DFT results

Calculations on ordered ZnSe0.125Te0.875 [No. 25] with DFT-PBEsol yield an E_form of -0.43 eV/atom. With PET-OMat-S (machine-learned potential), we obtain for Sb2AsTe [R-3m] an E_form of 0.03 eV/atom. With DFT-PBEsol, we obtain for LuIrAl [No. 189] an E_form of -0.91 eV/atom. Calculations on Sc2AgZn [Cmcm] with PET-OMat-S (machine-learned potential) yield an E_form of -0.34 eV/atom.